Calculated properties

As measured, RbIO4 (I41/a) has a density of 3.918 g/cm³ (tetragonal, given as specific gravity).
Q: What does r2SCAN give for RbIO4 (space group I41/a)?
A: The density is 4.02 g/cm³ and the cohesive energy is 2.98 eV/atom.

Q: What does r2SCAN+rVV10 give for KNaTe (space group Pnma)?
A: The density is 3.16 g/cm³, the energy above competing phases is -53 meV/atom and the cohesive energy is 2.73 eV/atom.

Task: estimate the r2SCAN result for HfMnP2 (space group P-3m1).
Answer: density 7.27 g/cm³, cohesive energy 5.08 eV/atom and states at Fermi level 0.356 per eV per atom

Task: estimate the vdW-DF3-opt2 result for RePS (space group Pmn21).
Answer: density 9.05 g/cm³, energy above competing phases 64 meV/atom and states at Fermi level 0.08 per eV per atom

Task: estimate the r2SCAN+rVV10 result for CsP2 (space group Cmcm).
Answer: density 3.09 g/cm³, energy above competing phases 87 meV/atom, cohesive energy 3.11 eV/atom and states at Fermi level 0.17 per eV per atom

Task: estimate the r2SCAN result for cryolite-type Na3LuF6 (space group P21/c).
Answer: density 4.33 g/cm³, energy above competing phases 42 meV/atom and cohesive energy 4.79 eV/atom

Q: What does r2SCAN give for Heusler LuPd2Pb (space group Fm-3m)?
A: The density is 12.78 g/cm³, the energy above competing phases is 13 meV/atom, the cohesive energy is 4.56 eV/atom and the states at Fermi level is 0.41 per eV per atom.

Q: What does r2SCAN give for MgCu2-type CeNi2?
A: The density is 9.46 g/cm³, the energy above competing phases is 35 meV/atom, the cohesive energy is 4.74 eV/atom and the states at Fermi level is 1.44 per eV per atom.